- tetragonal TaRu3 [I4/mmm], on the lattice of WRu3: optB86b-vdW density of states within about 0.2 eV of the Fermi level 1.004 states/eV per atom, mean Fermi velocity 4.626 10⁵ m/s
- tetragonal V2PdGa [P4/mmm]: r2SCAN+SOC density of states within about 0.2 eV of the Fermi level 0.886 states/eV per atom, mean Fermi velocity 3.419 10⁵ m/s
- tetragonal CaLaNi [I4mm]: WC density of states within about 0.2 eV of the Fermi level 1.146 states/eV per atom
- orthorhombic BaCaIrAgN [Imma]: BEEF-vdW density of states within about 0.2 eV of the Fermi level 0.443 states/eV per atom
- Ru5Ni [P-6m2]: mBEEF density of states within about 0.2 eV of the Fermi level 0.867 states/eV per atom
- tetragonal Pd2InHf [P4/mmm]: DFT-LDA density of states within about 0.2 eV of the Fermi level 0.521 states/eV per atom, mean Fermi velocity 4.149 10⁵ m/s
- tetragonal MgAuZn2 [I4/mmm]: BEEF-vdW density of states within about 0.2 eV of the Fermi level 0.285 states/eV per atom, mean Fermi velocity 9.704 10⁵ m/s
- cubic MgSc3O [Pm-3m]: DFT-LDA density of states within about 0.2 eV of the Fermi level 0.607 states/eV per atom